## tetragonal Ge3As4 in #121
r2SCAN results
crystallographic density Dx: 5.23 g/cm3
energy relative to competing phases: 60 meV atom⁻¹
cohesive energy: 3.30 eV atom⁻¹

## triclinic C29H4 in #2
r2SCAN+rVV10 results
crystallographic density Dx: 2.16 g/cm3
energy relative to competing phases: 33 meV atom⁻¹
cohesive energy: 7.06 eV atom⁻¹

## cubic Pd8H7 in #225
r2SCAN results
crystallographic density Dx: 10.49 g/cm3
energy relative to competing phases: 46 meV atom⁻¹
cohesive energy: 3.33 eV atom⁻¹
total DOS at the Fermi energy: 0.23 per eV per atom

## triclinic Cs6Ta5ReOCl4F30 in #1
r2SCAN+rVV10 results
crystallographic density Dx: 4.84 g/cm3
energy relative to competing phases: 26 meV atom⁻¹
cohesive energy: 5.14 eV atom⁻¹

## rhombohedral AlSi4C4N in #160
r2SCAN results
crystallographic density Dx: 3.23 g/cm3
energy relative to competing phases: 25 meV atom⁻¹
cohesive energy: 6.29 eV atom⁻¹

## monoclinic InGaTe3Se2 in #8
r2SCAN results
crystallographic density Dx: 5.11 g/cm3
energy relative to competing phases: 36 meV atom⁻¹
cohesive energy: 2.85 eV atom⁻¹

## hexagonal MgHfO2 in #194
PBEsol results
crystallographic density Dx: 9.29 g/cm3
energy relative to competing phases: 165 meV atom⁻¹

## tetragonal zinc tantalate in #136
r2SCAN results
crystallographic density Dx: 8.42 g/cm3
energy relative to competing phases: 7 meV atom⁻¹
cohesive energy: 6.61 eV atom⁻¹

## triclinic Bi12WMo3Te2O36 in #1
r2SCAN results
crystallographic density Dx: 8.63 g/cm3
energy relative to competing phases: 5 meV atom⁻¹
cohesive energy: 4.54 eV atom⁻¹

## orthorhombic bismuth iridate in #74
r2SCAN results
crystallographic density Dx: 11.01 g/cm3
energy relative to competing phases: 45 meV atom⁻¹
cohesive energy: 4.58 eV atom⁻¹
total DOS at the Fermi energy: 0.35 per eV per atom

## Y5Pt2In4 in Pbam
r2SCAN results
crystallographic density Dx: 8.00 g/cm3
energy relative to competing phases: -5 meV atom⁻¹
cohesive energy: 4.72 eV atom⁻¹
total DOS at the Fermi energy: 0.54 per eV per atom

## trigonal LaGeSbO6 in #149
r2SCAN results
crystallographic density Dx: 5.97 g/cm3
energy relative to competing phases: -37 meV atom⁻¹
cohesive energy: 5.41 eV atom⁻¹

## hexagonal Ba3Al2Si3 in #189
vdW-DF3-opt2 results
crystallographic density Dx: 3.87 g/cm3
energy relative to competing phases: 89 meV atom⁻¹
total DOS at the Fermi energy: 0.38 per eV per atom

## TiCu3 in Pmmn
r2SCAN results
crystallographic density Dx: 7.86 g/cm3
energy relative to competing phases: 7 meV atom⁻¹
cohesive energy: 4.19 eV atom⁻¹
total DOS at the Fermi energy: 0.64 per eV per atom

## Ca4MgS5 in I4/m
r2SCAN results
crystallographic density Dx: 2.60 g/cm3
energy relative to competing phases: 30 meV atom⁻¹
cohesive energy: 4.76 eV atom⁻¹

## orthorhombic Fe3TaSb2O12 in #65
r2SCAN+U results
crystallographic density Dx: 6.50 g/cm3

## trigonal CuRhTe2 in #164
r2SCAN results
crystallographic density Dx: 8.50 g/cm3
energy relative to competing phases: 109 meV atom⁻¹
total DOS at the Fermi energy: 0.34 per eV per atom

## rhombohedral KNaHF in #160
r2SCAN results
crystallographic density Dx: 2.08 g/cm3
energy relative to competing phases: 49 meV atom⁻¹
cohesive energy: 2.86 eV atom⁻¹

## AgMnF6 in P-1
r2SCAN+U results
crystallographic density Dx: 4.53 g/cm3
energy relative to competing phases: -54 meV atom⁻¹

## triclinic MgNb6O16 in #2
PBEsol results
crystallographic density Dx: 5.05 g/cm3
energy relative to competing phases: 49 meV atom⁻¹

## LuB3C in P4/mbm
r2SCAN results
crystallographic density Dx: 7.94 g/cm3
energy relative to competing phases: 223 meV atom⁻¹
cohesive energy: 6.43 eV atom⁻¹
total DOS at the Fermi energy: 0.15 per eV per atom

## YbSn3 in Pm-3m
r2SCAN results
crystallographic density Dx: 8.56 g/cm3
energy relative to competing phases: -13 meV atom⁻¹
cohesive energy: 3.37 eV atom⁻¹

## GaSnSbO6 in P42nm
r2SCAN results
crystallographic density Dx: 6.70 g/cm3
energy relative to competing phases: -6 meV atom⁻¹
cohesive energy: 4.68 eV atom⁻¹

## Mg4WO5 in R-3m
r2SCAN+U results
crystallographic density Dx: 6.35 g/cm3
energy relative to competing phases: 283 meV atom⁻¹
total DOS at the Fermi energy: 0.06 per eV per atom

## hexagonal CsCu3Se3 in #193
r2SCAN+rVV10 results
crystallographic density Dx: 3.79 g/cm3
energy relative to competing phases: 233 meV atom⁻¹
cohesive energy: 3.36 eV atom⁻¹
total DOS at the Fermi energy: 0.67 per eV per atom

## triclinic Li7Nb8O24 in #1
r2SCAN results
crystallographic density Dx: 4.59 g/cm3
energy relative to competing phases: 41 meV atom⁻¹
cohesive energy: 6.08 eV atom⁻¹

## AcVO3 in Pm-3m
r2SCAN results
crystallographic density Dx: 8.71 g/cm3
energy relative to competing phases: 7 meV atom⁻¹
cohesive energy: 6.63 eV atom⁻¹
total DOS at the Fermi energy: 0.21 per eV per atom

## Li2Ti5N7 in C2/m
r2SCAN results
crystallographic density Dx: 4.49 g/cm3
energy relative to competing phases: -1 meV atom⁻¹
cohesive energy: 5.98 eV atom⁻¹
total DOS at the Fermi energy: 0.19 per eV per atom

## cubic IrSi2 in #225
r2SCAN results
crystallographic density Dx: 9.02 g/cm3
cohesive energy: 6.02 eV atom⁻¹
total DOS at the Fermi energy: 0.305 per eV per atom

## monoclinic SrGe2O5 in #15
r2SCAN results
crystallographic density Dx: 5.40 g/cm3
energy relative to competing phases: 11 meV atom⁻¹
cohesive energy: 5.22 eV atom⁻¹

## tetragonal Mg3Ta3W2Au4 in #123
r2SCAN results
crystallographic density Dx: 14.08 g/cm3
energy relative to competing phases: 48 meV atom⁻¹
cohesive energy: 5.21 eV atom⁻¹
total DOS at the Fermi energy: 0.47 per eV per atom

## orthorhombic BeGe2O5 in #58
r2SCAN results
crystallographic density Dx: 4.68 g/cm3
energy relative to competing phases: 49 meV atom⁻¹
cohesive energy: 5.29 eV atom⁻¹